Calculated properties

Crystal  Symmetry  Case  Method  Remark  Result
Co2 Fe3 Ni2 Pt7  P4/mmm  -  PBEsol+DMFT  -  largest lasting moment of a d shell in the paramagnet 2.559 μB; largest instantaneous moment of a d shell 2.809 μB
B2 TiCo  Pm3̄m  bismuth-for-cobalt substitution (Bi_Co), 1 in 16  v2-sregTM  -  density of states within about 0.4 eV of the Fermi level 0.836 states/eV per atom; spin polarisation near the Fermi level 57.92 %; net spin moment of the cell 16.09 μB; largest spin moment on one atom 1.284 μB
Fe1 Pt1 Sn6 Sr2  Amm2  -  BEEF-vdW  -  density of states within about 0.4 eV of the Fermi level 0.585 states/eV per atom; energy of mixing from SrFeSn3 and SrPtSn3 in the I4mm structure 5.106 meV/atom
HgZn2S3  P3m1  (11-20) surface, 9.7 Å film  hybrid DFT (HSE06)  -  surface energy 0.31 J/m²
KHBr2  I4/mcm  -  DFT-PBEsol  -  elastic Debye temperature 168.5 K
Ru1 Y1 Zn2  I4/mmm  neutral ruthenium vacancy defect (Vac_Ru), 32-atom cell, from the pure elements  WC  doubtful: it includes the strain energy of another functional's geometry  formation energy 1.49 eV
Ca1 Cu4 P2  R3̄m  lead-for-copper substitution (Pb_Cu) (6-fold site), 1 in 16  DFT (r2SCAN)  -  density of states within about 0.4 eV of the Fermi level 0.171 states/eV per atom
Ca2 O5 W1  C2  scandium-for-calcium substitution (Sc_Ca), 1 in 8  hybrid DFT (HSE06)  doubtful  computed widest gap near the Fermi level 3.440 eV; net spin moment of the cell 0.000 μB; largest spin moment on one atom 0.210 μB
ordered CuAl₀.₇₅Ga₀.₂₅Se₀.₅Te₁.₅  P1  -  MACE-MPA-0 (machine-learned potential)  -  transverse speed of sound in a polycrystal 2.009 km/s; elastic Debye temperature 223.4 K
Ag1 Al2 Zr2  P4/mbm  -  DFT-PBEsol  -  elastic constant C33 171.1 GPa; elastic constant C44 104.5 GPa; Poisson's ratio (Hill average) 0.237; longitudinal speed of sound in a polycrystal 5.895 km/s; transverse speed of sound in a polycrystal 3.460 km/s; elastic Debye temperature 430.4 K
In2 S3  Pbam  freestanding sheet, 2 layers  rev-vdW-DF2  -  ionization energy 6.43 eV
V3 W1 (001)  Cmcm  4.3 Å film  PET-OMAD-S (machine-learned potential)  -  surface energy 2.71 J/m²